Q: What does DFT (PBEsol) give for Au2AlGaS4 in I-4?
A: The E$_{form}$ is -0.5 eV atom⁻¹.